Computed values

According to DFT-r2SCAN, CaRh2Si2 in I4/mmm has a density of states within about 0.2 eV of the Fermi level of 0.295 states/eV per atom.
At the DFT-r2SCAN level, a (110) slab of PdAgZn2 in Fm-3m (8.7 Å film) (remark: doubtful) shows a density of states within about 0.2 eV of the Fermi level of 0.336 states/eV per atom.
According to DFT-HSE06, a (110) slab of Sc3In2Te6 in C2/m (17.8 Å film) has a density of states within about 0.2 eV of the Fermi level of 0.195 states/eV per atom.
At the DFT-r2SCAN level, a (110) slab of IrNi3 in P4/mmm (9.2 Å film) shows a density of states within about 0.2 eV of the Fermi level of 1.219 states/eV per atom, a spin polarisation near the Fermi level of -50.13 % and a largest spin moment on one atom of 1.155 μB.
At the r2SCAN+D3(BJ) level, a nanosheet of ZrMoS2Te2 in Cm (2 layers) shows a density of states within about 0.2 eV of the Fermi level of 0.681 states/eV per atom.
According to DFT-HSE06, ScRuCoP2 in I-4m2 has a density of states within about 0.2 eV of the Fermi level of 0.278 states/eV per atom.
At the MS0 level, a (110) slab of Ti2WRu in P4/mmm (4.3 Å film) shows a density of states within about 0.2 eV of the Fermi level of 1.180 states/eV per atom.
According to DFT-r2SCAN, a (001) slab of MgScPt in Pnma (16.5 Å film) has a density of states within about 0.2 eV of the Fermi level of 0.591 states/eV per atom.